Calculated properties

| compound | system | method | result |
|---|---|---|---|
| gaseous BCl2(dmae) | dmae: 2-dimethylaminoethoxo | PBE0-D3(BJ) | d_min(B-Cl), central atom to ligand 1.823 angstrom; d_max(B-Cl), center to ligand 1.870 angstrom; R(B-O), central atom-ligand 1.409 angstrom; R(B-N), central atom-ligand 1.662 angstrom; q_IAO of the central B 0.30 e; Bader charge of the central B atom 2.16 e |
| gaseous [BCl2(OMe)]2 | - | PBE0-D3(BJ) | d_min(B-Cl), central atom to ligand 1.793 angstrom; d_max(B-Cl), center to ligand 1.806 angstrom; R(B-O), central atom-ligand 1.520 angstrom; q_IAO of the central B 0.34 e; Bader charge of the central B atom 2.20 e; through-space distance between the two central atoms 2.198 angstrom |
| gaseous BCl3(AsH3)⁻ | doublet, in loosely held pieces, anion of: (arsine)trichloroboron | ωB97X-D3(BJ) | d_min(B–Cl) 1.870 angstrom; B–As separation 3.577 angstrom |
| gaseous BCl3(py)⁻ | doublet, anion of: trichloro(pyridine)boron | ωB97X-D3(BJ) | smallest boron–chlorine internuclear separation (central atom to ligand) 1.860 angstrom; longest centre–ligand distance r_max(B–Cl) 1.885 angstrom; B–N separation 1.518 angstrom; smallest chlorine–boron–chlorine angle 108 deg; largest angle subtended at B by two Cl atoms 109 deg; smallest Cl–B–N bond angle 110 deg |